r2SCAN predicts that the W-for-Al substitution at the coincidence-type interphase boundary between (111)-oriented Al$_{3}$Sc and (0001)-oriented Ti (energetically most stable site, one solute per 0.87 nm², matched 1:4 in surface cells, 0° rotated, Ti at -1.6% and -1.6% strain) (remark: an idealized interface, with no sites tried inside the Ti) has a closest W-Ti separation at the solute atom of 2.73 angstrom, a closest W-Al separation at the solute atom of 2.80 angstrom, a closest W-Sc separation at the solute atom of 2.92 angstrom, a Hirshfeld spin moment of the W solute of 0.00 Bohr magnetons and a W solute Voronoi volume of 16.6 Å³.